When Sc4N3 (space group Pm-3m) is calculated with PET-MAD-S 1.6 (machine-learned potential), the G_VRH is 145.1 GPa, the Hill-averaged Young's modulus is 338.8 GPa, the elastic constant C11 is 360.5 GPa, the elastic constant C12 is 74.39 GPa, the elastic constant C44 is 146.5 GPa and the Poisson's ratio (Voigt–Reuss–Hill average) is 0.167.
When Mo2PtW (space group No. 123) is calculated with EAM (force field), the G_VRH is 32.01 GPa, the Hill-averaged Young's modulus is 89.57 GPa, the elastic constant C11 is 174.8 GPa, the elastic constant C12 is 137.5 GPa, the elastic constant C13 is 138.8 GPa and the elastic constant C33 is 157.0 GPa.
We ran PET-MAD-S 1.6 (machine-learned potential) on GaIn5P5Sb (space group No. 25) and found that its G_VRH is 29.45 GPa, its Hill-averaged Young's modulus is 76.28 GPa, its Poisson's ratio (Voigt–Reuss–Hill average) is 0.295, its Vickers hardness predicted by an empirical model is 4.447 GPa, its polycrystalline P-wave velocity is 4.555 km/s and its transverse acoustic velocity vT in polycrystalline form is 2.456 km/s.
We ran LDA on LiRbSe (space group No. 129) (cell parameters taken from KLiSe) and found that its G_VRH is 15.37 GPa, its Hill-averaged Young's modulus is 41.11 GPa, its elastic constant C11 is 70.74 GPa, its elastic constant C12 is 21.15 GPa and its elastic constant C13 is 31.44 GPa.
When Ba2O6ScTa (space group No. 38) is calculated with PBEsol, the G_VRH is 85.09 GPa, the Hill-averaged Young's modulus is 213.1 GPa, the Poisson's ratio (Voigt–Reuss–Hill average) is 0.252, the polycrystalline P-wave velocity is 5.986 km/s, the transverse acoustic velocity vT in polycrystalline form is 3.446 km/s and the θD^el is 474.7 K.
When CHf3Sn (space group No. 221) is calculated with PET-OMat-S (machine-learned potential), the G_VRH is 34.55 GPa, the Hill-averaged Young's modulus is 95.57 GPa, the elastic constant C11 is 177.0 GPa, the elastic constant C12 is 115.8 GPa, the elastic constant C44 is 37.47 GPa and the Poisson's ratio (Voigt–Reuss–Hill average) is 0.383.
When HfP2Sc (space group No. 123) is calculated with SevenNet-0 (machine-learned potential), the G_VRH is 53.88 GPa, the Hill-averaged Young's modulus is 141.4 GPa, the elastic constant C11 is 195.9 GPa, the elastic constant C12 is 134.6 GPa, the elastic constant C13 is 50.02 GPa and the elastic constant C33 is 268.0 GPa.
We ran MACE-MPA-0 (machine-learned potential) on YLiO2 (space group R-3m) and found that its G_VRH is 22.41 GPa, its Hill-averaged Young's modulus is 62.24 GPa, its elastic constant C11 is 168.0 GPa, its elastic constant C12 is 51.30 GPa, its elastic constant C13 is 43.60 GPa and its elastic constant C33 is 229.3 GPa.